Simulation summary

## Mg2HfSnO6 in R3, neutral Mg vacancy (site 2 of 2), 40-atom cell, from the pure elements
rev-vdW-DF2 results
remark: doubtful: it includes the strain energy of another functional's geometry
defect formation energy: 9.04 eV

## Ge2Si5 in I-4m2, no. 119
rev-vdW-DF2 results
calculated max. energy gap near E_F: 0.561 eV
calculated occupied-unoccupied gap: 0.561 eV

## TiNbNi (010) in Ima2, no. 46, film 12.1 angstroms in thickness
r2SCAN+rVV10 results
density of states within about 0.2 eV of the Fermi energy: 1.071 states/eV per atom

## Na2ZnPH (100) in P21/m, no. 11, film 6.0 angstroms in thickness
HSE06 results
E_vac − E_VBM: 2.51 eV